A (010)-oriented surface of V4NiGa (space group Cmmm) (12.4 Å film) was studied in r2SCAN, where its surface energy equals 3.51 J/m2. Within BEEF-vdW, Mn at the Cr position in CrPt6In (space group P4/mmm) (1 in 4) is found to have a density of states within about 0.4 eV of the Fermi level of 0.892 states/eV per atom, a spin polarisation near the Fermi level of 35.48 %, a net spin moment of the cell of 12.25 μB and a largest spin moment on one atom of 3.867 μB. CaSnP2O8 (space group C2/m) was studied in r2SCAN+rVV10, where its mean electron mass equals 0.65 m_e. Within r2SCAN+D3(BJ), ZrSnS3Se (space group Cm) is found to have an energy of formation of -1.12 eV/atom.